DFT results

low-cristobalite SiO$_2$(101) carrying 4.9 single silanol (≡Si–OH) sites per nm², etch step (*NH)(*O)2SiF + HCl(g) → (*NH)(*O)SiClF + *OH (HCl breaking the Si-O back bond; NH in place of one of the site's O neighbours), in-plane cell area of 1.63 nm²
functional: transition-state theory on RPBE//r2SCAN+rVV10
remark: r2SCAN+rVV10 missed its lab check on barriers
log10 of the elementary-step rate per free surface site in s⁻¹ from the gas at p = 1 Torr and T = 25 °C: -25.3
log10 of the elementary-step rate per free surface site in s⁻¹ from the gas at p = 1 Torr and T = 250 °C: -13.5
log10 of the elementary-step rate per free surface site in s⁻¹ from the gas at p = 1 Torr and T = 600 °C: -7.0